DFT results

Formula & Case & Functional & Remark & Result \\
\hline
the reaction Cu(hfac)(vtms)* → Cu(vtms)* + hfac* on Al-terminated θ-CuAl2(001) precovered with 15.9 Al per nm² & 1.83 nm² cell, hfac: hexafluoroacetylacetonate, vtms: vinyltrimethylsilane, SiC5H12 & r2SCAN+rVV10//rev-vdW-DF2 & the same calculation in rev-vdW-DF2 missed its lab check on clean surfaces' barriers; the saddle has no imaginary mode on a rigid slab; the surface itself rearranges & E_TS − E(gas-phase reactant) -3.11 eV; transition-state destabilization relative to the clean surface, both energies referenced to the gas (positive = less stable) 0.20 eV \\
non-polar orthorhombic (Pbcn) HfO2 with Ca on 3.12% of the cation sites and compensating vacancies on 1.56% of the O sites & clamped to the polar phase's (001) plane at -2% biaxial strain, in its own lowest orientation, one quasi-random Hf31CaO63 cell & HSE06 on r2SCAN+rVV10 geometries & not checked against measurements & total energy relative to the ferroelectric orthorhombic (Pca2_1) film -16.7 meV per formula unit \\